{"formula": "Ca/Hf co-doped BaTiO3 perovskite (2 Ca replacing Ba and 2 Hf replacing Ti per 8 f.u.)", "case": "space group Cm, single quasi-random configuration, relaxed stress-free cell", "xc": "PBEsol", "remark": "not checked against measurements; its symmetry isn't settled", "lowest optical phonon frequency at q = 0 (40-atom cell, no non-analytic correction) [1/cm]": 23, "maximum optical phonon frequency at Γ (40-atom cell, LO–TO splitting neglected) [1/cm]": 837}
{"formula": "Zr-substituted Ruddlesden-Popper Sr5Ti4O13 (2 Zr on Ti sites per 2 f.u.)", "case": "lowest arrangement found, stress-free, space group Cc", "xc": "PBEsol", "remark": "not checked against measurements", "lowest optical phonon frequency at q = 0 (44-atom cell, no non-analytic correction) [1/cm]": 55, "maximum optical phonon frequency at Γ (44-atom cell, LO–TO splitting neglected) [1/cm]": 820}
{"formula": "(Bi, F) co-doped rutile TiO2 with 1 Bi replacing Ti and 1 F replacing O in 16 formula units", "case": "most favorable arrangement found, P1 symmetry, no external stress", "xc": "PBEsol", "remark": "not checked against measurements; the rutile cell can't hold a distortion that may lower it", "lowest optical phonon frequency at q = 0 (48-atom cell, no non-analytic correction) [1/cm]": 36, "maximum optical phonon frequency at Γ (48-atom cell, LO–TO splitting neglected) [1/cm]": 804}
{"formula": "perovskite-type NaTaO3", "case": "epitaxial (110) film, 0% in-plane biaxial strain, P-1 symmetry", "xc": "PBEsol", "remark": "not checked against measurements", "lowest optical phonon frequency at q = 0 (20-atom cell, no non-analytic correction) [1/cm]": 59, "maximum optical phonon frequency at Γ (20-atom cell, LO–TO splitting neglected) [1/cm]": 938}
{"formula": "perovskite BaTiO3 with 1 Bi for Ba and 1 Na for Ba in 8 formula units", "case": "lowest arrangement found, stress-free, space group Cm", "xc": "PBEsol", "remark": "not checked against measurements; functionals give different space groups", "lowest optical phonon frequency at q = 0 (40-atom cell, no non-analytic correction) [1/cm]": 53, "maximum optical phonon frequency at Γ (40-atom cell, LO–TO splitting neglected) [1/cm]": 791}
{"formula": "anatase TiO2 with 1 Pb for Ti and 2 interstitial H in 16 formula units", "case": "lowest arrangement found, stress-free, space group C2", "xc": "PBEsol", "remark": "not checked against measurements", "lowest optical phonon frequency at q = 0 (50-atom cell, no non-analytic correction) [1/cm]": 47, "maximum optical phonon frequency at Γ (50-atom cell, LO–TO splitting neglected) [1/cm]": 3441}
{"formula": "anatase TiO2 with 1 In for Ti and 1 F for O in 16 formula units", "case": "lowest arrangement found, stress-free, space group Pmm2", "xc": "PBEsol", "remark": "not checked against measurements", "lowest optical phonon frequency at q = 0 (48-atom cell, no non-analytic correction) [1/cm]": 33, "maximum optical phonon frequency at Γ (48-atom cell, LO–TO splitting neglected) [1/cm]": 827}
{"formula": "Sn-substituted Ruddlesden-Popper Sr5Ti4O13 (2 Sn on Ti sites per 2 f.u.)", "case": "lowest arrangement found, stress-free, space group Cc", "xc": "PBEsol", "remark": "not checked against measurements", "lowest optical phonon frequency at q = 0 (44-atom cell, no non-analytic correction) [1/cm]": 44, "maximum optical phonon frequency at Γ (44-atom cell, LO–TO splitting neglected) [1/cm]": 801}
{"formula": "cell of 16 CaO formula units in the NaCl structure with 4 Be substituting for Ca", "case": "one quasirandom arrangement, vanishing stress tensor, sp. gr. P1", "xc": "PBEsol", "remark": "not checked against measurements", "lowest optical phonon frequency at q = 0 (32-atom cell, no non-analytic correction) [1/cm]": 110, "maximum optical phonon frequency at Γ (32-atom cell, LO–TO splitting neglected) [1/cm]": 984}
{"formula": "perovskite BaZrO3 with 1 In for Zr and 1 Nb for Zr in 8 formula units", "case": "lowest arrangement found, stress-free, space group P-1", "xc": "PBEsol", "remark": "not checked against measurements; its symmetry isn't settled", "lowest optical phonon frequency at q = 0 (40-atom cell, no non-analytic correction) [1/cm]": 13, "maximum optical phonon frequency at Γ (40-atom cell, LO–TO splitting neglected) [1/cm]": 789}
{"formula": "TiO2 (anatase, 16 f.u.) with Ti partially replaced by 3 Sb and 1 Li", "case": "most favorable arrangement found, C2 symmetry, no external stress", "xc": "PBEsol", "remark": "not checked against measurements", "lowest optical phonon frequency at q = 0 (48-atom cell, no non-analytic correction) [1/cm]": 66, "maximum optical phonon frequency at Γ (48-atom cell, LO–TO splitting neglected) [1/cm]": 868}
{"formula": "perovskite superlattice with SrTiO3 and SrZrO3 layered parallel to the (001) plane", "case": "2 and 2 cation planes in turn, stress-free, space group Pmc21", "xc": "PBEsol", "remark": "not checked against measurements", "lowest optical phonon frequency at q = 0 (80-atom cell, no non-analytic correction) [1/cm]": 66, "maximum optical phonon frequency at Γ (80-atom cell, LO–TO splitting neglected) [1/cm]": 800}